Calculated properties

At the DFT-HSE06 level, LaBi2 [Cmmm] shows a computed band gap of 0.00 eV.
At the r²SCAN+rVV10 level, O1-NiO2 [P-3m1] shows a volume per atom of 9.6 Å³ per atom.
According to DFT-r2SCAN, CuNb2 [No. 194] has a volume per atom of 16.0 Å³ per atom.
According to DFT-r2SCAN, Rb2CdGeSe4 [I-4] has a ΔHf of -0.94 eV atom⁻¹.
According to SevenNet-0 (machine-learned potential), CdMg7S6Se2 [P3m1] (+1% biaxial strain in the (0001) plane) has an E_strain of 1.432 meV/atom and a ⟨σ∥⟩ (tension positive) of 0.925 GPa.
At the DFT (LDA) level, AgAu [R-3m] shows a density of states N(E) averaged over approximately EF ± 0.2 eV of 0.273 states/eV per atom and an average Fermi velocity of 13.41 10⁵ m/s.
At the r²SCAN+rVV10 level, CuCoCa2O4 [No. 71] (Immm order with 100% unlike pairs) shows a density of states N(E) averaged over approximately EF ± 0.4 eV of 0.281 states/eV per atom, a near-EF spin polarization of -94.14 % and a largest local spin magnetic moment μ_spin of 2.364 Bohr magnetons.
According to DFT-PBEsol, Zn2AuAgY4 [No. 25] has a ΔHf of -0.49 eV atom⁻¹.
According to MS-B86bl, In3As2Sb [No. 164] has a density of states N(E) averaged over approximately EF ± 0.2 eV of 0.473 states/eV per atom.
At the SevenNet-0 (machine-learned potential) level, WTiHf2C4 [No. 12] (remark: without LO-TO splitting) shows an ω_max(Γ) of 686 cm⁻¹.
According to DFT-HSE06, Y2In4O9 [Cm] (+1% biaxial strain in the (001) plane) has a computed direct band gap of 3.064 eV.
According to DFT-r2SCAN, Ca4FeNi2C5 [C2/m] (-3% biaxial strain in the (001) plane) (remark: not the ground state) has a computed band gap of 0.00 eV.
At the PET-OMAD-S (machine-learned potential) level, Al2Ga2AsSb3 [No. 42] (Amm2 order) shows a modulus of rigidity (Hill average) of 30.39 GPa, a Young's modulus E in the Hill approximation of 76.82 GPa, a highest Γ-point phonon frequency of the simulation cell of 333.7 cm⁻¹, a ΔE vs. Pmm2 order of -3.326 meV/atom, an isotropic Poisson ratio (VRH) of 0.264 and an empirically estimated Vickers hardness of 4.590 GPa.
At the DFT-r2SCAN level, FeRbF6 [No. 166] (remark: doubtful) shows an electron band mass of 6.01 m0.
According to SOGGA11, MnFe3Co2Ni2 [Amm2] (at 15 GPa) has a density of states N(E) averaged over approximately EF ± 0.2 eV of 1.366 states/eV per atom, a near-EF spin polarization of 20.09 % and a largest local spin magnetic moment μ_spin of 1.848 Bohr magnetons.
At the HISS level, Cu5Ti [No. 216] (+1.5% uniaxial strain along [110]) shows a computed band gap of 0.00 eV.
According to PBEsol+SOC, In5IrFe4 [No. 123] has a computed band gap of 0.00 eV.
According to DFT-PBEsol, YInSe2 [No. 67] (on the lattice of InYS2) has a density of states N(E) averaged over approximately EF ± 0.4 eV of 0.274 states/eV per atom.
According to r²SCAN+D3(BJ), BiCdI [No. 11] has a ΔHf of -0.44 eV atom⁻¹.
According to DFT-HSE06, W6Si3C2N [No. 3] (-0.5% biaxial strain in the (001) plane) has a volume per atom of 12.8 Å³ per atom.
At the DFT-r2SCAN level, CrPt6Au [P4/mmm] (spins alternating (001) planes) shows a volume per atom of 15.3 Å³ per atom.
According to PET-OMat-S (machine-learned potential), FeCs3O4 [No. 139] has a modulus of rigidity (Hill average) of 8.32 GPa, a Young's modulus E in the Hill approximation of 22.58 GPa, an elastic modulus C11 of 58.39 GPa, an elastic modulus C12 of 30.12 GPa, an elastic modulus C13 of 14.73 GPa and an elastic modulus C33 of 27.48 GPa.
At the PBE0 level, HgZn3Se4 [No. 42] (Amm2 order) (remark: doubtful: it includes the strain energy of another functional's geometry) shows a ΔE vs. Pmm2 order of -2.988 meV/atom.
According to DFT-r2SCAN, Cu3AsS2Se2 [No. 42] (+1.6% biaxial strain in the (100) plane) has a volume per atom of 20.1 Å³ per atom.
At the DFT-r2SCAN level, Zr2BiNaO6 [No. 12] shows an electron band mass of 1.43 m0.
According to MACE-MPA-0 (machine-learned potential), Pt3Ti3Ge2Si [No. 44] (-1.6% biaxial strain in the (001) plane) has a volume per atom of 17.5 Å³ per atom.
According to DFT-HSE06, Cd5MgO6 [No. 157] (remark: doubtful: it includes the strain energy of another functional's geometry) has a ΔHf of -1.30 eV atom⁻¹.
At the DFT-PBEsol level, Na4CuBr5 [R3m] shows a volume per atom of 31.1 Å³ per atom.
At the DFT-r2SCAN level, MAX-phase GaNb2C (+1% uniaxial strain along [0001]) shows a computed band gap of 0.00 eV.
According to r²SCAN+SOC, ScCsS2 [No. 194] has a computed band gap of 2.03 eV.
At the DFT-r2SCAN level, Rh3Zn3Ti2 [No. 166] shows a ΔHf of -0.45 eV atom⁻¹.
At the DFT-HSE06 level, VNbTaN3 [No. 156] (+0.5% biaxial strain in the (0001) plane) shows a computed band gap of 0.00 eV.